Simulation summary

Q: What does DFT (r2SCAN) give for Bi$_2$Si$_2$O$_7$(110) surface (No. 12) (O termination above O and Bi)?
A: The surface energy σ is 0.67 J/m².